{"formula": "Cu3Nb2O8", "sg": "P-1", "xc": "r2SCANh", "volume [Å³ per atom]": 11.4}
{"formula": "HfN5Y4", "sg": "I4", "xc": "r²SCAN", "volume [Å³ per atom]": 13.9}